First-principles data

compound; space group; case; method; remark; result
SrLa2Al2Ge4; No. 2; ordered P-1 structure; r2SCAN; -; "electronic density of states near the Fermi level (within about 0.4 eV) 0.417 states/eV per atom; relative energy E_rel (reference: Cm ordering) -5.276 meV/atom"
In5GaP2As4; P4mm; -; HSE06; -; electronic density of states near the Fermi level (within about 0.4 eV) 0.390 states/eV per atom
Y3Ni4Pb4; Immm; -; HISS; -; electronic density of states near the Fermi level (within about 0.4 eV) 0.422 states/eV per atom
HfZrB; No. 11; P21/m site ordering, fraction of unlike pairs = 64%; optB88-vdW; -; electronic density of states near the Fermi level (within about 0.4 eV) 0.645 states/eV per atom
VPt2SSe5; No. 156; spin-restricted; mBEEF; -; electronic density of states near the Fermi level (within about 0.4 eV) 0.467 states/eV per atom
Hf3ZrSb2As2; P-3m1; +3% biaxial strain in the (10-10) plane; r2SCAN; doubtful: the average over energy may be far from the value at the Fermi level itself, and can even change the other way; electronic density of states near the Fermi level (within about 0.4 eV) 0.282 states/eV per atom
Nb2InSn3; No. 43; -; HISS+SOC; -; electronic density of states near the Fermi level (within about 0.4 eV) 0.350 states/eV per atom
TaAg2Al2Ge; No. 139; cell parameters taken from TaNi2Al2Ge; r2SCAN; -; electronic density of states near the Fermi level (within about 0.4 eV) 0.436 states/eV per atom